{"formula": "(100)-oriented TaVP₂ surface", "sg": "Imm2", "case": "9.7 Å thick", "xc": "vdW-DF", "density of states within about 0.2 eV of the Fermi level [states/eV per atom]": 0.691}
{"formula": "CsO", "sg": "Immm", "case": "(010) surface, 12.7 Å film", "xc": "HSE06@PBE", "ionization potential [eV]": 3.55}
{"formula": "L12 PtNi3", "sg": "Pm-3m", "case": "neutral C interstitial, 32-atom cell", "xc": "GGA-PBE", "largest shift of a host atom [Å]": 0.052}
{"formula": "SnSi₂Ge₃", "sg": "Pmn2₁", "xc": "HSE", "theoretical smallest direct gap [eV]": 0.596}
{"formula": "BN (boron nitride)", "sg": "P6̄m2", "case": "isolated sheet, 1-layer-thick film", "xc": "r2SCAN+rVV10", "ionization potential [eV]": 6.05}
{"formula": "LaPd2As2", "sg": "I4/mmm", "case": "(100) surface, 8.5 Å film", "xc": "GGA-PBE", "remark": "doubtful: it includes the strain energy of another functional's geometry", "surface energy [J/m2]": 0.99}
{"formula": "Co₄Ti₃Al", "sg": "Im3̄m", "case": "Ge(Al) center, sublattice concentration 1/4", "xc": "GGA-PBEsol", "lattice constant a [Å]": 5.819, "mean distance from the doped site to its 8 nearest neighbours [Å]": 2.503, "change in volume per atom [%]": 0.082}
{"formula": "TiN (titanium nitride)", "case": "(001) facet, 17.0 Å thick", "xc": "GGA-PBE", "mean distance to the nearest neighbour [Å]": 2.093, "distance between the film's outermost nuclei [Å]": 15.00, "shortest distance between two atoms [Å]": 1.999}